When the (010) surface plane of orthorhombic hafnium zirconium silicide (HfZrSi2) (#26) (film 15.9 angstroms in thickness) is calculated with r²SCAN, the density of states within about 0.2 eV of the Fermi energy is 0.541 states/eV per atom.

When the CrSi2-type TaGe2(0001) surface (film 4.5 angstroms in thickness) is calculated with PBEsol, the density of states within about 0.2 eV of the Fermi energy is 0.646 states/eV per atom.

We ran PBE on the (010) surface of ZrTiSiGe (P21/m) (5.6 Å film) (remark: doubtful) and found that its density of states within about 0.2 eV of the Fermi energy is 0.405 states/eV per atom.

When tetragonal ScTaMnCo intermetallic (#99) is calculated with PBEsol, the density of states within about 0.2 eV of the Fermi energy is 0.469 states/eV per atom, the ⟨v_F⟩ is 2.692 10⁵ m/s, the Voigt–Reuss–Hill shear modulus is 76.21 GPa, the VRH-averaged elastic modulus E is 199.8 GPa, the c11 is 327.1 GPa and the c12 is 128.8 GPa.

When a (001) thin film of PtAl intermetallic (slab thickness of about 7 Å) is calculated with r²SCAN, the density of states within about 0.2 eV of the Fermi energy is 0.292 states/eV per atom.

We ran PW91 on the (11-20) surface plane of hexagonal RuIr intermetallic (#187) (film 5.4 angstroms in thickness) and found that its density of states within about 0.2 eV of the Fermi energy is 1.583 states/eV per atom.

When the tetragonal TiH2(101) surface (film 10.1 angstroms in thickness) is calculated with PBE, the density of states within about 0.2 eV of the Fermi energy is 0.517 states/eV per atom.

We ran LDA on the (10-10) surface of TaMoN2 (P-3m1) (9.9 Å film) and found that its density of states within about 0.2 eV of the Fermi energy is 0.394 states/eV per atom.

When the (010) surface plane of orthorhombic molybdenum phosphide (MoP2) (#36) (film 5.6 angstroms in thickness) is calculated with revPBE, the density of states within about 0.2 eV of the Fermi energy is 0.580 states/eV per atom.

We ran PBEsol on the B31 MnP(001) surface (film 8.8 angstroms in thickness) and found that its density of states within about 0.2 eV of the Fermi energy is 0.657 states/eV per atom, its spin polarization around the Fermi energy is -35.64 % and its maximum site-projected spin moment is 2.334 Bohr magnetons.

We ran PBE on the (10-10) surface of YRe2 (P63/mmc) (14.1 Å film) and found that its density of states within about 0.2 eV of the Fermi energy is 0.757 states/eV per atom.

When a (111) thin film of Ni3Fe intermetallic (~8 Å thick, outermost Ni replaced by Pd) is calculated with revPBE, the density of states within about 0.2 eV of the Fermi energy is 0.717 states/eV per atom and the maximum site-projected spin moment is 3.123 Bohr magnetons.

When the α-NaFeO2(11-20) surface (film 7.6 angstroms in thickness) is calculated with PBE (remark: not the ground state), the density of states within about 0.2 eV of the Fermi energy is 0.280 states/eV per atom.

We ran PBE on orthorhombic manganese ruthenium phosphide (MnRuP2) (#31) and found that its density of states within about 0.2 eV of the Fermi energy is 0.578 states/eV per atom.

When the L12 TiPt3(111) surface (#221) (film 13.5 angstroms in thickness) is calculated with PBEsol, the density of states within about 0.2 eV of the Fermi energy is 0.400 states/eV per atom.

When the (100) surface plane of orthorhombic CoPd intermetallic (#59) (film 6.6 angstroms in thickness) is calculated with optB88-vdW, the density of states within about 0.2 eV of the Fermi energy is 1.148 states/eV per atom, the spin polarization around the Fermi energy is -68.20 % and the maximum site-projected spin moment is 2.024 Bohr magnetons.

When the bcc Fe(110) surface (film 7.9 angstroms in thickness) is calculated with PBE, the density of states within about 0.2 eV of the Fermi energy is 1.216 states/eV per atom, the spin polarization around the Fermi energy is 22.65 % and the maximum site-projected spin moment is 2.425 Bohr magnetons.

When the (10-10) surface plane of hexagonal MnBi intermetallic (#194) (film 14.9 angstroms in thickness) is calculated with PBE, the density of states within about 0.2 eV of the Fermi energy is 0.485 states/eV per atom, the spin polarization around the Fermi energy is -5.65 % and the maximum site-projected spin moment is 3.530 Bohr magnetons.

We ran PBE on the (11-20) surface plane of hexagonal zirconium niobium nitride (ZrNbN2) (#187) (film 4.6 angstroms in thickness) and found that its density of states within about 0.2 eV of the Fermi energy is 0.776 states/eV per atom.

We ran PBEsol on the (11-20) surface plane of hexagonal silver gold indium oxide (AgAuIn2O4) (#187) (film 6.6 angstroms in thickness) and found that its density of states within about 0.2 eV of the Fermi energy is 0.072 states/eV per atom.

When face-centered cubic Rh is calculated with r²SCAN, the density of states within about 0.2 eV of the Fermi energy is 1.212 states/eV per atom and the ⟨v_F⟩ is 6.510 10⁵ m/s.

We ran PBE on the (11-20) surface plane of rhombohedral bismuth ruthenium oxide (BiRuO3) (#161) (film 11.6 angstroms in thickness) and found that its density of states within about 0.2 eV of the Fermi energy is 0.654 states/eV per atom.

We ran PBEsol on the (11-20) surface plane of rhombohedral CoAl intermetallic (#166) (film 6.7 angstroms in thickness) and found that its density of states within about 0.2 eV of the Fermi energy is 1.040 states/eV per atom, its spin polarization around the Fermi energy is -42.18 % and its maximum site-projected spin moment is 1.054 Bohr magnetons.

We ran PBE on dhcp Pd (#194) and found that its density of states within about 0.2 eV of the Fermi energy is 2.317 states/eV per atom and its ⟨v_F⟩ is 2.127 10⁵ m/s.

We ran PBE on tetragonal hafnium zirconium nitride (HfZrN2) (#123) and found that its density of states within about 0.2 eV of the Fermi energy is 0.312 states/eV per atom and its ⟨v_F⟩ is 10.11 10⁵ m/s.

We ran rSCAN on the (110) surface of Hf (Fm-3m) (18.7 Å film) and found that its density of states within about 0.2 eV of the Fermi energy is 1.256 states/eV per atom.

We ran PBEsol on the (110) surface of L10 NiPt (P4/mmm) (9.5 Å film) and found that its density of states within about 0.2 eV of the Fermi energy is 1.547 states/eV per atom, its spin polarization around the Fermi energy is -55.49 % and its maximum site-projected spin moment is 0.849 Bohr magnetons.

We ran LDA on the (110) surface plane of tetragonal Fe2CoPd intermetallic (#123) (film 5.8 angstroms in thickness) and found that its density of states within about 0.2 eV of the Fermi energy is 0.774 states/eV per atom, its spin polarization around the Fermi energy is -60.63 % and its maximum site-projected spin moment is 2.911 Bohr magnetons.

When the (100) surface plane of tetragonal TiAl intermetallic (#129) (film 5.6 angstroms in thickness) is calculated with LDA, the density of states within about 0.2 eV of the Fermi energy is 1.000 states/eV per atom.

When the (100) surface plane of tetragonal zirconium ruthenium nickel silicide (ZrRuNiSi2) (#119) (film 5.8 angstroms in thickness) is calculated with r2SCAN+rVV10, the density of states within about 0.2 eV of the Fermi energy is 0.727 states/eV per atom.

When 1T-TaSe2 is calculated with LDA, the density of states within about 0.2 eV of the Fermi energy is 0.488 states/eV per atom and the ⟨v_F⟩ is 5.727 10⁵ m/s.

We ran PBEsol on the rock salt HfC(110) surface (film 8.1 angstroms in thickness) and found that its density of states within about 0.2 eV of the Fermi energy is 0.409 states/eV per atom.